Calculated properties

Calculations on outdiffusion of oxygen at the Mo₃Si(110) surface with Si termination (O areal density 1.5 nm⁻², from the energetically preferred site 2.15–4.3 Å below the surface to that in the top 2.15 Å) with r2SCAN+rVV10 on rescaled rev-vdW-DF2 geometries (remark: not checked against measurements; not the effective barrier, as the route passes a lower minimum that would trap the atom) yield an energy of the saddle point relative to the starting site (without zero-point energy) of 0.54 eV.
With binary-encounter-Bethe (BEB) theory on Hartree-Fock orbitals with an ωB97M-V threshold, we obtain for gaseous GaH(OiPr) (name: hydrido(isopropoxo)gallium) (remark: this method missed its lab check) a peak total electron-impact ionization cross section of 12.7 Å².
Calculations on Ta on Si's site at the Si core of the basal 90° Shockley partial in SiC (P63mc) (4H polytype, Burgers vector 1/3⟨1-100⟩, line along ⟨11-20⟩, glide plane (0001), core structure: glide set, with the double-period reconstruction, one defect per 12.3 Å of line) with dielectric-dependent r2SCAN hybrid on r2SCAN geometries (remark: the same calculation in r2SCAN missed its lab check in Si) yield a binding energy to the dislocation (positive if they attract, charge +1) of 0.99 eV.
With G0W0@ωB97X-D3(BJ)//ωB97X-D3(BJ), we obtain for gaseous GeH3(NEtMe) (name: (ethylmethylamino)germane) (remark: not checked against measurements) a binding energy of occupied level 11 (counted from the highest, with levels of like energy grouped) of 21.9 eV, a binding energy of occupied level 12 (counted from the highest, with levels of like energy grouped) of 23.9 eV and a binding energy of occupied level 13 (counted from the highest, with levels of like energy grouped) of 27.6 eV.
With HSE06, we obtain for Mn on Ga's site next to Sc on Ga's site in wurtzite GaN (P63mc) (charge 0, spin 2, about Cs symmetry, nucleus: Ga with 4 N at 1.94 to 1.95 Å, 3.13 Å from the atom with the most spin, mean of 2 alike) a quadrupole coupling eQVzz/h of ⁶⁹Ga of -2.51 MHz, a field-gradient asymmetry η of 0.70, a net spin on the atom (in its Voronoi cell) of 0.010 electrons, a net s spin on the atom (in its PAW sphere) of 0.003 electrons, a net p spin on the atom (in its PAW sphere) of 0.004 electrons and a net d spin on the atom (in its PAW sphere) of 0.002 electrons.
Calculations on diffusion of the pair of substitutional Mn and a vacancy on Si sites along the (114)[1-10] symmetric tilt grain boundary in C11b MoSi2 with PBEsol (remark: not checked against measurements; a path might leave an antisite behind) yield a migration barrier (along [22-1]) of 5.47 eV, a migration barrier in the easiest direction minus the bulk's of 1.45 eV and a migration barrier in the easiest direction minus the bulk's, plus the segregation energy of -2.84 eV.
With rev-vdW-DF2, we obtain for Al(iPr-amd)(CH3) adsorbed on Al/Cu-terminated η2-CuAl(001) (axes b < c < a) (iPr-amd: N,N'-diisopropylacetamidinate) a net Bader charge on the adsorbate of -1.03 e, a work function change on adsorption (one adsorbate per 1.48 nm²) of -0.64 eV and a highest harmonic wavenumber of the adsorbate of 3048 cm-1.
With rev-vdW-DF2, we obtain for the band of the torsion of OH bonded to Sn (one mode per cell) at the reacting site after the step O-SnMe3* + H2O → O-SnMe2(OH)* + CH4 (earlier: SnMe4 binds at O-H and loses Me as CH4) on a-InGaZnO₄ surface at a coverage of 6.9 OH/nm² (A_cell = 1.2 nm²) (remark: such values missed their lab check in r2SCAN+rVV10; one small patch, and a learned potential made the glass; the product may have lower forms; less sure, as it couples to atoms that were held) a harmonic wavenumber of 695 cm-1.
With rev-vdW-DF2//r2SCAN+rVV10, we obtain for the ligand transfer F* + AlCl2(CH3) → Cl* + AlFCl(CH3), which hands Cl to a top In atom (originally bonded to 6 F) on InF₃(01-12) (A = 1.17 nm² per surface cell) (remark: not checked against measurements) an adsorption energy before reaction (negative if bound) of -2.19 eV.
Calculations on an ordered monolayer of the phosphonic acid C12H11O3P (R-PO(OH)2 → RPO3H* + H*, R = biphenyl-4-yl, H* on a surface anion) on bare AlN(10-10) surface (Γ = 4.32 molecules nm⁻², 2/cell) with rev-vdW-DF2 (remark: this kind of calculation missed its lab check; protons moved, so the layer isn't quite the equation's product; the molecules pull a cation off the surface, and may etch it) yield a monolayer thickness (from the uncoated surface's top atom to the molecules', not counting H) of 11.2 Å.
Calculations on an In atom (bonded to 6 O; 3.98 Å from the defect) at an O vacancy holding one H (charge +1; as H on metal; the missing O was bonded to 1 In, 1 Ga and 2 Zn; nearest metals Ga at 1.9 Å, Zn at 2.3 Å, In at 2.5 Å, Zn at 2.6 Å and Ga at 3.2 Å) in amorphous In-Ga-Zn oxide (In:Ga:Zn = 3:2:1) with r²SCAN (remark: such values missed their lab check, which had only other elements; a learned potential made the glass; includes a lasting rearrangement of the glass; the sign means little, as η is near 1) yield a quadrupole coupling C_Q of ¹¹⁵In of 169 MHz and a field-gradient asymmetry η of 0.90.
Calculations on the reaction CCCC* → 2 C2* on Sc/Si-terminated ScSi(010) (axes c < a < b) with rev-vdW-DF2 (remark: this method missed its lab check) yield an activation barrier from the adsorbed reactant of 0.71 eV.
With DD-r2SCAN, we obtain for gold at the zinc position in zinc monoselenide (ZnSe) (spin-polarized, total moment 1 μB at charge state 0 and 0 μB at charge state -1) (remark: from an extrapolated curve; such barriers missed their lab check, and real ones can be far lower) a classical capture barrier from the configuration-coordinate curves (hole capture at charge -1) of 0.62 eV.
Calculations on the wet-chemical oxidation by H₂O₂ of the Si-C bond of Si(OH)₂F-CH₂SiH₃, a molecular cluster representing SiC or SiCO, in water (microsolvated by 3 additional H2O, c(etchant) = 1 mol/L, oxidation in multiple steps) with PBE0-D3(BJ)/SMD//B3LYP-D4 (remark: this method missed its lab check; in ωB97M-V/SMD it lies below a neighboring minimum, so is no barrier from that side) yield a Gibbs energy of the first transition state relative to the separated reactants (Si-O forms and H transfer, 25 °C) of 56.2 kJ/mol.
With r²SCAN, we obtain for an H atom (of a hydroxyl; nearest O at 1.025 and 1.54 Å; its O has Zn at 2.01 Å (which has 4 O), Zn at 2.06 Å (3 O), Zn at 2.08 Å (5 O)) at interstitial H (charge -1; as a hydroxyl; nearest metals Zn at 2.3 Å, Zn at 2.5 Å, Zn at 2.5 Å, Zn at 2.6 Å and Zn at 2.9 Å) in amorphous indium gallium zinc oxide with an atomic ratio of In:Ga:Zn = 1:1:4 (remark: such values missed their lab check, which had only other elements; a learned potential made the glass; metals trap two of the electrons, and in HSE06 such forms are almost never as stable as charge +1; includes a lasting rearrangement of the glass) a quadrupole coupling C_Q of ²H of 0.143 MHz and a field-gradient asymmetry η of 0.04.
With rev-vdW-DF2 on r2SCAN+rVV10 geometries, we obtain for one Y atom on free-standing monolayer h-BN with a 21.8° tilt boundary of pentagons and heptagons, with N-N bonds (remark: not checked against measurements; a trap on the path costs more to leave; from below, a trap on the path costs more to leave; the highest hop lies on one face, not in the crossing) a barrier to pass through the sheet from where it lands (from above) of 0.40 eV and a barrier to pass through the sheet from where it lands (from below) of 0.72 eV.